DFT results

Calculations on Ca6Cu2AuBi3 (Immm) with r2SCAN meta-GGA yield an avg. distance from Cu to its 8 NNs of 3.268 Å.
With r2SCAN meta-GGA, we obtain for CuPtSn8 (C222) an avg. distance from Cu to its 8 NNs of 2.780 Å.